DFT results

Q: What does r2SCAN+rVV10 give for the reaction NH2(surface) + HF(g) → F(surface) + NH3(g) on GaN(0001) with 75% of the surface Ga atoms terminated by NH₂ and 25% by NH₃, after replacement of 2.9 NH₂/nm² with F (in-plane supercell area: 1.05 nm2) (remark: not checked against measurements; the polar slab has an unscreened field)?
A: The mean reaction energy (from zero up to this coverage) is -1.14 eV and the mean reaction energy (from 1.0 per nm² up to this coverage) is -1.07 eV.

Q: What does DFT-r2SCAN give for Hf₀.₅Zr₀.₅O₂ in the tetragonal P42/nmc phase with 6.25% lutetium and 6.25% tantalum substitution on the cation sublattice (fully relaxed Hf₁₄Zr₁₄Lu₂Ta₂O₆₄ supercell, one special quasi-random structure) (remark: the same calculation in r2SCAN+rVV10 missed its lab check)?
A: The energy relative to the polar Pca21 phase is 46.0 meV per formula unit.